Calculations on rhombohedral WC (tungsten monocarbide) (space group R3m) (-1.2% biaxial strain in the (0001) plane) with r²SCAN yield a density of states N(E) averaged over approximately EF ± 0.2 eV of 0.375 states/eV per atom and a mean Fermi velocity ⟨vF⟩ of 4.767 10⁵ m/s.
Calculations on RhGe (space group Pnma) (+2.4% uniaxial strain along [100]) with GGA-PBEsol yield a density of states N(E) averaged over approximately EF ± 0.2 eV of 0.458 states/eV per atom, an energy relative to the unstrained structure of 4.957 meV/atom and a σ (uniaxial, tension positive) of 4.402 GPa.